* freestanding corundum-type Al<sub>2</sub>O<sub>3</sub> (α phase, R-3c) nanosheet with (0001) faces and a thickness of 8 cation layers, indexed on a 4.8 × 4.8 × 13.0 Å cell, with 1 HF taken up on each face per 20 Å² cell: r2SCAN+rVV10 (remark: not checked against measurements) average cation Bader charge in cation layer 1 from the surface (averaged over both surfaces) 2.50 e, average cation Bader charge in cation layer 2 from the surface (averaged over both surfaces) 2.52 e, average cation Bader charge in cation layer 3 from the surface (averaged over both surfaces) 2.52 e, average cation Bader charge in cation layer 4 from the surface (averaged over both surfaces) 2.52 e
* free-standing (001) slab of tetragonal (P42/nmc) Hf<sub>0.5</sub>Zr<sub>0.5</sub>O<sub>2</sub> with 6 cation layers, indexed on a 3.6 × 3.6 × 5.2 Å cell, Hf and Zr in alternate planes, with 1 × (3 O replaced by 2 N) on each face per 26 Å² cell: r2SCAN+rVV10 (remark: not checked against measurements; the film left that phase as it relaxed, and what it became depends on the search) average cation Bader charge in cation layer 1 from the surface (averaged over both surfaces) 2.46 e, average cation Bader charge in cation layer 2 from the surface (averaged over both surfaces) 2.57 e, average cation Bader charge in cation layer 3 from the surface (averaged over both surfaces) 2.67 e
* free-standing HfO<sub>2</sub> slab (parent phase: polar orthorhombic Pca21, orientation: (101), cation layers: 8), polar axis c, with 1 × (O²⁻ added on the positive face and O²⁻ taken off on the negative face) per 36 Å² cell: r2SCAN+rVV10 (remark: not checked against measurements) average Bader charge per cation in cation layer 1 from the P+ surface 2.56 e, average Bader charge per cation in cation layer 2 from the P+ surface 2.64 e, average Bader charge per cation in cation layer 3 from the P+ surface 2.66 e, average Bader charge per cation in cation layer 4 from the P+ surface 2.66 e, average Bader charge per cation in cation layer 5 from the P+ surface 2.66 e, average Bader charge per cation in cation layer 6 from the P+ surface 2.65 e
* unsupported ZnO(110) film (NaCl structure, Fm-3m, 9 cation layers), bare: r2SCAN+rVV10 (remark: not checked against measurements) average cation Bader charge in cation layer 1 from the surface (averaged over both surfaces) 1.23 e, average cation Bader charge in cation layer 2 from the surface (averaged over both surfaces) 1.30 e, average cation Bader charge in cation layer 3 from the surface (averaged over both surfaces) 1.32 e, average cation Bader charge in cation layer 4 from the surface (averaged over both surfaces) 1.32 e, average cation Bader charge in cation layer 5 from the surface (averaged over both surfaces) 1.32 e